{"formula": "CpCo(CO)2/purge/SiH3CH3/purge sequence for thermal CoSi ALD on the Co/Si-terminated CoSi(100) substrate", "case": "doses: 10 Pa for 2 s then 100 Pa for 10 s, with 5 s purges", "xc": "a mean-field microkinetic model on r²SCAN+rVV10//rev-vdW-DF2 (worse than guessing on published processes)", "remark": "this model missed its lab check; growth from the precursor alone may be false; the model has no sink for the precursor's carbon, so any that stays limits growth; the slab's lower magnetic state isn't used; no growth of CoSi, with solid C favoured; that may be false, as this functional puts deposition too far uphill", "net per-cycle Co growth at 200 °C [atoms/nm²]": 0.00, "net per-cycle Si growth at 200 °C [atoms/nm²]": 0.00, "net per-cycle Co growth at 300 °C [atoms/nm²]": 0.00, "net per-cycle Si growth at 300 °C [atoms/nm²]": 0.00}
{"formula": "thermal ALD of CoSi2 on Si-terminated CoSi2(111) from Co(iPr-dad)2, then SiH3N(CH3)2", "case": "doses: 10 Pa for 2 s then 100 Pa for 10 s, with 5 s purges, iPr-dad: 1,4-diisopropyl-1,4-diazabutadiene", "xc": "a mean-field microkinetic model on RPBE//rev-vdW-DF2 (worse than guessing on published processes)", "remark": "this model missed its lab check; growth from the precursor alone may be false; the model has no sink for the precursor's carbon, so any that stays limits growth; no growth of CoSi2; that may be false, as this functional puts deposition too far uphill", "net per-cycle Co growth at 100 °C [atoms/nm²]": 0.00, "net per-cycle Si growth at 100 °C [atoms/nm²]": 0.00, "net per-cycle Co growth at 200 °C [atoms/nm²]": 0.00, "net per-cycle Si growth at 200 °C [atoms/nm²]": 0.00, "net per-cycle Co growth at 300 °C [atoms/nm²]": 0.00, "net per-cycle Si growth at 300 °C [atoms/nm²]": 0.00}